Relaxed structures from a DFT study of interstitial Ru at the Frank partial of interstitial type in Si (Fd-3m)

They can include metastable forms and reference structures, such as a clean host or a free molecule. Learned potentials proposed many of the starting structures, and made any amorphous part.

The defect in the dipole's cell (RuSi624, charge +2), relaxed in r2SCAN:
625
Lattice="20.0514 -20.3168 -0.0005 20.2121 20.3168 -0.0013 0 0 15.3992" pbc="T T T"
Si 25.362 -12.388 0.02
Si 18.655 -9.749 0.02
Si 14.122 -9.155 0.009
Si 20.903 -9.003 0.036
Si 14.14 -6.765 0.044
Si 23.338 5.908 0.048
Si 25.57 6.786 0.024
Si 18.803 9.014 0.031
Si 21.051 9.766 0.01
Si 14.34 12.381 0.024
Si 25.376 -10.043 0.051
Si 27.664 -9.517 0.088
Si 27.661 -7.131 0.095
Si 20.928 -6.652 0.07
Si 29.93 -6.558 0.101
Si 23.207 -5.966 0.084
Si 16.375 -5.894 0.064
Si 29.962 -4.158 0.114
Si 23.255 -3.59 0.114
Si 16.39 -3.516 0.11
Si 25.542 -2.885 0.127
Si 11.803 -2.813 0.119
Si 18.671 -2.738 0.112
Si 21.052 2.747 0.103
Si 27.92 2.829 0.08
Si 23.333 3.526 0.085
Si 16.458 3.598 0.125
Si 16.501 5.972 0.088
Si 9.776 6.555 0.125
Si 18.78 6.663 0.065
Si 12.046 7.131 0.108
Si 12.04 9.514 0.088
Si 14.329 10.038 0.055
Si 25.558 -0.464 0.207
Si 18.729 -0.367 0.168
Si 21.011 0.375 0.153
Si 14.17 2.889 0.157
Si 9.759 4.156 0.175
Si 27.839 0.288 0.3
Si 14.179 0.47 0.269
Si 11.917 -0.298 0.423
Si 8.288 -1.34 1.477
Si 31.432 1.393 1.539
Si 5.999 -1.135 1.607
Si 33.76 -1.103 1.742
Si 5.946 1.129 1.671
Si 33.711 1.16 1.675
Si 22.076 18.348 1.745
Si 19.764 -19.148 1.785
Si 6.384 -4.763 1.842
Si 8.503 -3.635 1.842
Si 35.859 -1.951 1.779
Si 3.833 1.959 1.756
Si 37.836 1.986 1.782
Si 22.135 16.006 1.84
Si 19.926 19.157 1.769
Si 24.114 -16.056 1.879
Si 17.568 -15.989 1.858
Si 19.762 -15.197 1.87
Si 13.091 -13.189 1.881
Si 26.441 -13.248 1.945
Si 19.759 -12.865 1.906
Si 15.273 -12.22 1.899
Si 21.993 -12.138 1.923
Si 15.28 -9.864 1.931
Si 10.81 -9.564 1.898
Si 17.507 -9.011 1.948
Si 10.859 -7.186 1.892
Si 33.337 -4.736 1.896
Si 35.634 -4.253 1.876
Si 31.205 3.687 1.857
Si 6.363 4.741 1.904
Si 33.322 4.804 1.859
Si 28.835 7.235 1.896
Si 22.198 9.027 1.937
Si 28.886 9.611 1.897
Si 24.424 9.889 1.915
Si 17.709 12.145 1.919
Si 24.431 12.247 1.884
Si 19.944 12.878 1.897
Si 26.611 13.228 1.867
Si 13.257 13.251 1.942
Si 19.942 15.21 1.861
Si 28.741 -10.441 2.017
Si 22.014 -9.802 1.958
Si 24.29 -9.178 1.977
Si 31.002 -7.498 2.015
Si 24.313 -6.814 2.005
Si 17.524 -6.65 1.985
Si 26.595 -6.199 2.023
Si 12.982 -6.027 1.972
Si 19.786 -5.878 1.997
Si 26.637 -3.79 2.043
Si 12.972 -3.593 2.033
Si 19.821 -3.515 2.033
Si 22.11 -2.787 2.04
Si 15.233 -2.736 2.041
Si 24.482 2.748 2.019
Si 19.893 3.524 2.025
Si 26.741 3.608 1.997
Si 19.922 5.888 1.991
Si 26.726 6.051 1.953
Si 13.112 6.198 2.036
Si 22.184 6.664 1.969
Si 15.395 6.815 2.012
Si 8.698 7.493 2.034
Si 15.416 9.177 1.98
Si 17.691 9.81 1.955
Si 10.961 10.437 2.014
Si 28.919 -3.154 2.077
Si 22.147 -0.411 2.085
Si 17.579 0.418 2.1
Si 24.42 0.351 2.113
Si 17.604 2.793 2.05
Si 10.794 3.15 2.133
Si 13.076 3.792 2.074
Si 15.311 -0.343 2.163
Si 28.85 -0.709 2.341
Si 10.878 0.714 2.423
Si 8.825 -0.072 3.337
Si 30.861 0.086 3.367
Si 5.018 -1.923 3.556
Si 32.532 -1.579 3.643
Si 7.154 1.595 3.585
Si 34.661 1.948 3.624
Si 20.751 -18.341 3.721
Si 2.857 -1.159 3.668
Si 36.843 -1.143 3.706
Si 2.839 1.156 3.691
Si 36.812 1.171 3.692
Si 18.927 18.35 3.71
Si 20.83 -15.998 3.791
Si 23.049 -15.259 3.808
Si 16.473 -15.222 3.787
Si 16.436 -12.9 3.821
Si 23.078 -12.944 3.846
Si 18.648 -12.093 3.834
Si 11.959 -10.223 3.823
Si 9.71 -6.534 3.806
Si 5.182 -4.213 3.759
Si 9.73 -4.144 3.789
Si 32.254 -3.876 3.815
Si 7.442 3.882 3.825
Si 29.969 4.183 3.794
Si 34.516 4.242 3.779
Si 29.99 6.573 3.806
Si 32.126 7.729 3.806
Si 25.581 9.186 3.843
Si 27.737 10.263 3.818
Si 21.053 12.107 3.825
Si 27.785 12.626 3.797
Si 16.62 12.949 3.841
Si 23.265 12.919 3.807
Si 23.228 15.242 3.77
Si 16.649 15.264 3.801
Si 18.865 16.007 3.781
Si 25.36 -12.391 3.87
Si 25.374 -10.046 3.901
Si 18.652 -9.753 3.87
Si 27.661 -9.523 3.938
Si 14.12 -9.159 3.858
Si 20.901 -9.006 3.886
Si 27.656 -7.139 3.945
Si 14.138 -6.768 3.893
Si 20.926 -6.655 3.919
Si 23.205 -5.97 3.932
Si 16.372 -5.897 3.913
Si 27.903 2.835 3.935
Si 23.319 3.53 3.936
Si 23.332 5.911 3.898
Si 16.502 5.97 3.938
Si 18.781 6.662 3.915
Si 25.563 6.792 3.872
Si 18.804 9.013 3.882
Si 12.04 9.513 3.935
Si 21.052 9.765 3.86
Si 14.328 10.044 3.9
Si 14.339 12.389 3.866
Si 29.924 -6.566 3.952
Si 29.939 -4.167 3.978
Si 23.251 -3.593 3.962
Si 16.386 -3.518 3.959
Si 25.539 -2.888 3.977
Si 11.804 -2.813 3.968
Si 18.665 -2.739 3.961
Si 18.715 -0.368 4.016
Si 20.989 0.376 3.999
Si 21.042 2.748 3.954
Si 14.172 2.889 4.007
Si 16.46 3.596 3.975
Si 9.76 4.156 4.024
Si 9.777 6.555 3.973
Si 12.046 7.13 3.956
Si 25.531 -0.464 4.07
Si 14.182 0.47 4.118
Si 27.792 0.31 4.188
Si 11.92 -0.298 4.272
Si 8.295 -1.34 5.324
Si 31.366 1.353 5.373
Si 6.007 -1.135 5.454
Si 5.958 1.128 5.52
Si 33.655 1.152 5.52
Si 19.721 -19.148 5.643
Si 35.826 -1.947 5.627
Si 33.717 -1.11 5.583
Si 3.849 1.96 5.606
Si 37.779 1.977 5.642
Si 22.062 18.35 5.61
Si 19.906 19.157 5.645
Si 24.117 -16.056 5.729
Si 17.559 -15.996 5.708
Si 19.755 -15.202 5.719
Si 13.084 -13.199 5.73
Si 15.266 -12.226 5.747
Si 10.81 -9.565 5.744
Si 10.859 -7.187 5.74
Si 6.385 -4.764 5.693
Si 33.337 -4.743 5.737
Si 35.631 -4.253 5.721
Si 8.504 -3.635 5.692
Si 31.189 3.66 5.697
Si 33.308 4.79 5.708
Si 28.836 7.228 5.734
Si 28.887 9.606 5.74
Si 24.432 12.245 5.735
Si 19.942 12.879 5.748
Si 26.612 13.228 5.718
Si 19.94 15.211 5.708
Si 22.132 16.007 5.69
Si 26.442 -13.25 5.794
Si 19.752 -12.87 5.756
Si 21.988 -12.143 5.773
Si 15.276 -9.869 5.78
Si 22.009 -9.807 5.808
Si 24.286 -9.184 5.827
Si 17.503 -9.015 5.797
Si 17.521 -6.654 5.834
Si 12.981 -6.028 5.821
Si 19.782 -5.882 5.846
Si 26.72 3.625 5.84
Si 6.364 4.74 5.754
Si 19.922 5.888 5.843
Si 26.718 6.06 5.8
Si 22.183 6.665 5.823
Si 22.199 9.027 5.788
Si 15.415 9.178 5.825
Si 17.691 9.811 5.804
Si 24.425 9.887 5.768
Si 17.707 12.147 5.769
Si 13.256 13.246 5.788
Si 28.741 -10.446 5.866
Si 31.003 -7.512 5.86
Si 24.306 -6.821 5.854
Si 26.588 -6.21 5.873
Si 26.623 -3.803 5.895
Si 12.972 -3.593 5.883
Si 19.815 -3.519 5.882
Si 28.905 -3.173 5.939
Si 22.102 -2.791 5.889
Si 15.233 -2.737 5.892
Si 22.112 -0.414 5.931
Si 17.603 2.793 5.903
Si 24.466 2.75 5.868
Si 19.892 3.524 5.879
Si 13.076 3.793 5.923
Si 13.112 6.199 5.886
Si 15.395 6.816 5.859
Si 8.699 7.491 5.883
Si 10.962 10.428 5.861
Si 15.311 -0.343 6.015
Si 17.579 0.418 5.954
Si 24.368 0.351 5.952
Si 10.795 3.15 5.983
Si 28.802 -0.725 6.185
Si 10.881 0.714 6.272
Si 8.829 -0.074 7.187
Si 30.802 0.053 7.227
Si 5.031 -1.924 7.403
Si 7.16 1.594 7.437
Si 32.496 -1.589 7.497
Si 2.874 -1.159 7.514
Si 2.845 1.156 7.53
Si 34.568 1.924 7.506
Si 20.758 -18.34 7.553
Si 20.83 -15.998 7.639
Si 16.464 -15.23 7.634
Si 5.182 -4.214 7.609
Si 9.731 -4.145 7.639
Si 36.762 -1.149 7.584
Si 36.742 1.166 7.558
Si 29.961 4.192 7.631
Si 34.506 4.227 7.626
Si 27.787 12.622 7.646
Si 23.227 15.241 7.619
Si 16.654 15.267 7.645
Si 18.865 16.008 7.629
Si 18.869 18.354 7.575
Si 23.048 -15.259 7.657
Si 16.428 -12.906 7.669
Si 23.077 -12.945 7.695
Si 25.359 -12.393 7.719
Si 18.641 -12.099 7.683
Si 11.958 -10.22 7.671
Si 25.372 -10.05 7.75
Si 18.648 -9.758 7.719
Si 14.12 -9.158 7.707
Si 20.896 -9.011 7.735
Si 14.138 -6.767 7.743
Si 9.71 -6.536 7.655
Si 32.262 -3.892 7.659
Si 7.443 3.882 7.675
Si 29.986 6.582 7.651
Si 25.567 6.79 7.729
Si 32.124 7.734 7.653
Si 18.803 9.013 7.731
Si 25.584 9.183 7.696
Si 21.051 9.765 7.71
Si 14.329 10.038 7.747
Si 27.741 10.257 7.667
Si 21.054 12.106 7.674
Si 14.338 12.38 7.711
Si 23.265 12.918 7.657
Si 16.617 12.951 7.692
Si 27.659 -9.528 7.786
Si 27.654 -7.148 7.794
Si 20.919 -6.661 7.768
Si 29.925 -6.588 7.794
Si 23.197 -5.978 7.781
Si 16.373 -5.896 7.763
Si 29.957 -4.202 7.817
Si 23.238 -3.603 7.811
Si 16.387 -3.517 7.81
Si 25.524 -2.909 7.83
Si 11.804 -2.813 7.818
Si 18.666 -2.739 7.813
Si 21.045 2.748 7.808
Si 27.878 2.862 7.776
Si 23.324 3.53 7.795
Si 16.459 3.598 7.826
Si 23.335 5.911 7.751
Si 16.501 5.972 7.788
Si 9.777 6.555 7.823
Si 18.78 6.662 7.766
Si 12.046 7.131 7.807
Si 12.04 9.513 7.786
Si 25.449 -0.486 7.902
Si 18.716 -0.368 7.872
Si 27.668 0.338 7.938
Si 20.992 0.376 7.861
Si 14.171 2.889 7.857
Si 9.761 4.157 7.874
Si 14.182 0.47 7.969
Si 11.92 -0.298 8.123
Si 8.299 -1.341 9.175
Si 31.211 1.376 9.24
Si 6.011 -1.135 9.304
Si 5.957 1.128 9.368
Si 33.537 1.134 9.416
Si 22.075 18.347 9.445
Si 19.741 -19.148 9.472
Si 6.385 -4.765 9.542
Si 8.505 -3.636 9.542
Si 35.706 -1.934 9.51
Si 33.545 -1.134 9.518
Si 3.846 1.96 9.451
Si 37.804 1.98 9.458
Si 31.192 3.698 9.539
Si 33.315 4.808 9.549
Si 22.132 16.005 9.538
Si 19.923 19.156 9.471
Si 24.117 -16.055 9.578
Si 17.559 -15.995 9.553
Si 19.755 -15.201 9.567
Si 13.082 -13.185 9.578
Si 26.442 -13.249 9.644
Si 19.752 -12.87 9.604
Si 15.267 -12.221 9.596
Si 21.987 -12.144 9.622
Si 15.277 -9.865 9.63
Si 10.811 -9.565 9.595
Si 17.505 -9.013 9.647
Si 10.859 -7.187 9.59
Si 33.37 -4.769 9.566
Si 35.646 -4.251 9.568
Si 6.365 4.741 9.604
Si 28.843 7.226 9.589
Si 22.199 9.027 9.638
Si 28.889 9.604 9.591
Si 24.425 9.888 9.618
Si 17.708 12.145 9.616
Si 24.432 12.246 9.585
Si 19.943 12.878 9.596
Si 13.255 13.227 9.636
Si 26.613 13.226 9.567
Si 19.938 15.21 9.557
Si 28.741 -10.444 9.716
Si 22.007 -9.81 9.657
Si 24.282 -9.189 9.676
Si 30.996 -7.504 9.719
Si 24.299 -6.829 9.703
Si 17.523 -6.652 9.684
Si 26.578 -6.224 9.719
Si 12.982 -6.027 9.671
Si 19.785 -5.88 9.697
Si 26.627 -3.823 9.743
Si 12.972 -3.593 9.733
Si 19.819 -3.517 9.734
Si 28.914 -3.209 9.737
Si 22.107 -2.789 9.743
Si 15.233 -2.736 9.742
Si 24.484 2.749 9.725
Si 19.891 3.525 9.731
Si 26.746 3.614 9.716
Si 19.922 5.888 9.693
Si 26.727 6.053 9.657
Si 13.112 6.199 9.736
Si 22.183 6.665 9.673
Si 15.394 6.817 9.71
Si 8.698 7.491 9.733
Si 15.414 9.18 9.676
Si 17.69 9.81 9.653
Si 10.961 10.431 9.715
Si 28.551 -0.811 9.808
Si 22.129 -0.412 9.793
Si 17.578 0.419 9.807
Si 24.394 0.352 9.83
Si 17.603 2.794 9.753
Si 10.794 3.151 9.833
Si 13.076 3.793 9.774
Si 15.31 -0.342 9.867
Si 10.88 0.715 10.123
Si 8.828 -0.072 11.038
Si 5.029 -1.924 11.25
Si 30.84 0.382 11.296
Si 7.157 1.595 11.286
Si 34.632 1.952 11.295
Si 20.757 -18.339 11.396
Si 32.282 -1.643 11.449
Si 2.872 -1.159 11.357
Si 36.806 -1.148 11.388
Si 2.844 1.156 11.376
Si 36.789 1.17 11.367
Si 18.9 18.35 11.395
Si 20.83 -15.997 11.486
Si 23.049 -15.258 11.506
Si 16.468 -15.222 11.482
Si 16.434 -12.898 11.518
Si 23.078 -12.943 11.544
Si 18.647 -12.093 11.532
Si 11.96 -10.215 11.523
Si 9.711 -6.536 11.505
Si 5.182 -4.214 11.458
Si 9.731 -4.146 11.489
Si 32.316 -3.982 11.512
Si 7.442 3.883 11.525
Si 30.001 4.201 11.504
Si 34.507 4.246 11.471
Si 29.998 6.586 11.509
Si 32.132 7.741 11.508
Si 25.584 9.183 11.546
Si 27.742 10.257 11.517
Si 21.054 12.107 11.524
Si 27.787 12.622 11.496
Si 16.62 12.947 11.539
Si 23.265 12.919 11.506
Si 23.227 15.241 11.468
Si 16.651 15.262 11.499
Si 18.865 16.006 11.479
Si 25.361 -12.391 11.569
Si 25.373 -10.047 11.6
Si 18.653 -9.751 11.569
Si 27.663 -9.525 11.638
Si 14.122 -9.155 11.558
Si 20.902 -9.004 11.585
Si 27.641 -7.141 11.648
Si 14.139 -6.765 11.593
Si 20.928 -6.652 11.618
Si 23.209 -5.967 11.632
Si 16.374 -5.895 11.613
Si 27.958 2.828 11.629
Si 23.327 3.529 11.643
Si 23.336 5.91 11.6
Si 16.501 5.973 11.638
Si 18.78 6.663 11.616
Si 25.568 6.79 11.578
Si 18.803 9.014 11.581
Si 12.04 9.514 11.637
Si 21.051 9.765 11.56
Si 14.328 10.041 11.601
Si 14.339 12.385 11.567
Si 29.906 -6.57 11.655
Si 29.995 -4.168 11.663
Si 23.261 -3.589 11.66
Si 16.388 -3.516 11.66
Si 25.555 -2.888 11.671
Si 11.804 -2.813 11.668
Si 18.667 -2.738 11.663
Ru 29.645 -1.525 11.661
Si 25.581 -0.465 11.743
Si 18.719 -0.367 11.723
Si 20.995 0.376 11.713
Si 21.047 2.748 11.657
Si 14.17 2.889 11.708
Si 16.459 3.598 11.676
Si 9.76 4.157 11.724
Si 9.776 6.556 11.673
Si 12.046 7.131 11.657
Si 14.181 0.47 11.82
Si 27.857 0.317 11.864
Si 11.918 -0.297 11.974
Si 8.296 -1.34 13.026
Si 6.008 -1.135 13.152
Si 5.954 1.129 13.217
Si 33.781 1.143 13.247
Si 31.537 1.518 13.22
Si 19.741 -19.146 13.316
Si 35.801 -1.95 13.311
Si 33.676 -1.127 13.255
Si 3.843 1.961 13.3
Si 37.804 1.983 13.302
Si 22.073 18.349 13.291
Si 19.921 19.157 13.312
Si 24.116 -16.055 13.428
Si 17.561 -15.991 13.401
Si 19.757 -15.198 13.415
Si 13.104 -13.158 13.434
Si 15.284 -12.205 13.449
Si 10.811 -9.565 13.446
Si 10.859 -7.186 13.441
Si 6.385 -4.765 13.391
Si 35.649 -4.258 13.427
Si 8.504 -3.635 13.391
Si 31.229 3.786 13.437
Si 33.349 4.845 13.415
Si 28.841 7.228 13.44
Si 28.889 9.606 13.442
Si 24.432 12.245 13.435
Si 19.943 12.878 13.445
Si 26.613 13.226 13.416
Si 19.938 15.209 13.407
Si 22.132 16.007 13.388
Si 26.442 -13.248 13.494
Si 19.755 -12.866 13.453
Si 21.991 -12.139 13.471
Si 15.285 -9.853 13.481
Si 22.013 -9.803 13.507
Si 24.289 -9.179 13.527
Si 17.512 -9.005 13.497
Si 17.527 -6.646 13.534
Si 12.982 -6.027 13.521
Si 19.789 -5.875 13.547
Si 33.364 -4.764 13.47
Si 26.76 3.604 13.542
Si 6.364 4.741 13.454
Si 19.923 5.888 13.543
Si 26.73 6.046 13.501
Si 22.184 6.665 13.522
Si 22.199 9.027 13.488
Si 15.414 9.18 13.528
Si 17.69 9.81 13.503
Si 24.425 9.888 13.468
Si 17.708 12.146 13.467
Si 13.259 13.23 13.499
Si 28.741 -10.442 13.568
Si 30.999 -7.501 13.565
Si 24.311 -6.815 13.556
Si 26.59 -6.195 13.574
Si 26.636 -3.786 13.595
Si 12.972 -3.593 13.583
Si 19.826 -3.513 13.581
Si 28.915 -3.16 13.623
Si 22.116 -2.786 13.589
Si 15.233 -2.736 13.592
Si 22.158 -0.411 13.63
Si 24.497 2.746 13.563
Si 17.604 2.794 13.602
Si 19.893 3.525 13.579
Si 13.075 3.793 13.624
Si 13.111 6.199 13.586
Si 15.394 6.817 13.561
Si 8.699 7.492 13.584
Si 10.962 10.433 13.564
Si 15.311 -0.342 13.717
Si 24.436 0.348 13.655
Si 17.579 0.419 13.656
Si 10.793 3.151 13.683
Si 28.985 -0.726 13.886
Si 10.876 0.715 13.974
Si 8.822 -0.072 14.89
Si 30.919 0.133 14.98
Si 5.026 -1.923 15.1
Si 7.15 1.594 15.137
Si 20.753 -18.339 15.247
Si 32.558 -1.566 15.221
Si 2.868 -1.158 15.206
Si 36.823 -1.147 15.233
Si 2.84 1.157 15.226
Si 36.855 1.169 15.247
Si 34.719 1.954 15.185
Si 18.913 18.348 15.244
Si 20.829 -15.996 15.337
Si 16.482 -15.216 15.336
Si 5.182 -4.213 15.307
Si 9.73 -4.145 15.34
Si 34.529 4.246 15.33
Si 27.786 12.623 15.347
Si 23.227 15.242 15.317
Si 18.87 16.005 15.332
Si 23.049 -15.257 15.356
Si 16.441 -12.894 15.371
Si 23.079 -12.942 15.394
Si 18.652 -12.09 15.384
Si 11.96 -10.216 15.375
Si 9.71 -6.535 15.356
Si 32.271 -3.865 15.367
Si 7.441 3.882 15.375
Si 29.968 4.213 15.365
Si 29.985 6.594 15.367
Si 32.128 7.74 15.36
Si 25.585 9.181 15.394
Si 27.741 10.258 15.367
Si 21.053 12.107 15.373
Si 16.62 12.947 15.391
Si 23.265 12.92 15.355
Si 16.655 15.262 15.357
